Computed values

formula  symmetry  system  theory  Bader charge of Cr [e]  magnetic moment of Cr [μB]  relaxation volume [Å³]  shortest Cr-N distance [Å]
Ta5N6 (tantalum nitride)  P63/mcm  point defect Cr_i  DFT (r2SCAN)  1.50  2.77  4.2  2.11